Simulation summary

formula; space group; functional; remark; bulk over shear modulus; longitudinal sound speed [km/s]; transverse sound speed [km/s]; mean sound speed [km/s]; Debye temperature [K]; minimum lattice thermal conductivity [W/(m K)]
rhombohedral ZrTi4S8; R-3m; r2SCAN; metallic, and in good metals electrons carry most of the heat; 1.45; 6.32; 3.79; 4.19; 469; 1.1
monoclinic MnInSn2S5; P2_1; r2SCAN+rVV10; -; 2.69; 2.99; 1.49; 1.67; 173; 0.40
tetragonal Y2Rh3AuGe4; P-4m2; r2SCAN; metallic, and in good metals electrons carry most of the heat; 6.84; 4.33; 1.52; 1.72; 195; 0.60
rhombohedral Mg6In8Ga; R-3; r2SCAN; metallic, and in good metals electrons carry most of the heat; 3.17; 3.40; 1.60; 1.80; 185; 0.43
hexagonal Sr5(PO4)3Br; P6_3/m; r2SCAN; -; 1.83; 5.41; 3.04; 3.39; 410; 1.1
tetragonal Ba5Tm8Zn4O21; I4/m; r2SCAN; -; 2.09; 5.20; 2.81; 3.14; 390; 1.1
Y3Bi5O12; I-43m; r2SCAN; -; 1.65; 4.09; 2.37; 2.63; 306; 0.75
monoclinic Tl2Pt5S6; P2_1/c; r2SCAN; -; 3.10; 3.29; 1.56; 1.76; 190; 0.47